First-principles data

- monoclinic BaPt3 (No. 12), neutral platinum-site vacancy (site 3 of 3), 36-atom cell, Pt-rich: HSE06 hybrid DFT (remark: doubtful: it includes the strain energy of another functional's geometry) ΔEf 1.78 eV
- CsMo3Te3, (10-10) film, about 9 Å thick, with Rb for the outermost Cs: rVV10 (remark: doubtful) vacuum work function 3.15 eV
- cubic CrMnTiV(1 1 0) slab (No. 216), 4.1 Å film: r2SCAN-L vacuum work function 4.35 eV
- FeVO4 (Imma), As substituting for O (next to 1 V), 1 in 16: HSE06 hybrid DFT computed widest band gap in the vicinity of the Fermi level 1.045 eV, computed energy of the lowest unoccupied state relative to the highest occupied state 1.045 eV, total spin magnetic moment of the cell 3 μB, maximum local spin moment 4.228 μB; vs lab value: undoped FeVO4 (phase I, P-1): band gap = 2.1 eV
- tetragonal NiRu4V3(1 0 0) slab (No. 139), 8.4 Å film: r2SCAN meta-GGA vacuum work function 4.82 eV
- cubic AgMg2Ni (No. 225), neutral nickel-site vacancy, 32-atom cell: optB88-vdW D(E) averaged from about 0.4 eV below to about 0.4 eV above EF 0.417 states/eV per atom
- tetragonal BaNb7O9 (No. 123), gallium atom occupying a niobium lattice site (site 3 of 3), 1 in 14: DFT (PBEsol) energy of substitution 2.18 eV
- monoclinic AlIrMo4Nb2 (No. 6), neutral niobium-site vacancy (site 1 of 2), 32-atom cell: DFT-LDA D(E) averaged from about 0.4 eV below to about 0.4 eV above EF 0.938 states/eV per atom
- In3P2As (Pmn21): HSE06 hybrid DFT atomic volume 26.6 Å^3/atom
- tetragonal MnPd14W (No. 123), neutral antisite tungsten on the palladium sublattice (site 4 of 5), 32-atom cell: HSE06 hybrid DFT D(E) averaged from about 0.4 eV below to about 0.4 eV above EF 0.541 states/eV per atom, spin polarization near the Fermi level -4.43 %, total spin magnetic moment of the cell 8.231 μB, maximum local spin moment 4.389 μB
- tetragonal AgLa4Zn3 (No. 123), yttrium atom occupying a lanthanum lattice site (next to 4 Ag, 6 La and 4 Zn), 1 in 16: r2SCAN meta-GGA energy of substitution -0.11 eV
- ZnTiN2 (I-42d), neutral Ti-on-Zn antisite, 40-atom cell: DFT-LDA computed widest band gap in the vicinity of the Fermi level 1.687 eV, computed energy of the lowest unoccupied state relative to the highest occupied state 0.000 eV
- hexagonal CuSe2(10-10) slab (No. 194), 9.8 Å film: MACE-MPA-0 (machine-learned potential) surface formation energy 0.13 J/m²
- tetragonal CuZn8 (No. 139), indium atom occupying a zinc lattice site (next to 2 Cu and 10 Zn), 1 in 24: MS-PBEl D(E) averaged from about 0.4 eV below to about 0.4 eV above EF 0.313 states/eV per atom
- Ca3Cu8Ga3 (P-1), neutral Cu vacancy (next to 3 Ca, 3 Cu and 4 Ga), 28-atom cell: HSE06 hybrid DFT D(E) averaged from about 0.4 eV below to about 0.4 eV above EF 0.348 states/eV per atom
- Hf3Si2, (101) film, about 8 Å thick, with Ta for the outermost Hf: r2SCAN meta-GGA vacuum work function 4.02 eV
- monoclinic BBiO3(1 0 0) slab (No. 14), 12.4 Å film: DFT-LDA IP 6.07 eV
- cubic Al8Pt3Ru5 (No. 221): r2SCAN meta-GGA (remark: doubtful) reflectivity at 589 nm 47.04 %, optical constant n at 589 nm 2.938, k at 589 nm 2.585
- monoclinic ordered CaHf0.5Zr0.5Sb2 (No. 10), neutral antisite antimony on the hafnium sublattice, 32-atom cell: rSCAN D(E) averaged from about 0.4 eV below to about 0.4 eV above EF 0.213 states/eV per atom
- tetragonal Mg2Rh2Sr (No. 127), neutral strontium-site vacancy, 30-atom cell: rev-vdW-DF2 D(E) averaged from about 0.4 eV below to about 0.4 eV above EF 0.743 states/eV per atom
- orthorhombic ordered TiW0.5Mo0.5S4 (No. 25), neutral sulfur-site vacancy (next to 2 Mo and 1 Ti), 24-atom cell, from the pure elements: DFT-LDA (remark: doubtful: it includes the strain energy of another functional's geometry) ΔEf 2.42 eV
- FTl, (010) film, about 9 Å thick, with Cs for the outermost Tl: GW (G0W0@r2SCAN) (remark: doubtful) computed Eg 5.56 eV
- Na2ScSbSe2S2 (P2/m): r2SCAN meta-GGA bulk elastic modulus 47 GPa
- monoclinic AtBi (No. 12), phosphorus atom occupying a bismuth lattice site (5-fold site), 1 in 12: DFT-LDA (remark: doubtful: it includes the strain energy of another functional's geometry) energy of substitution 1.23 eV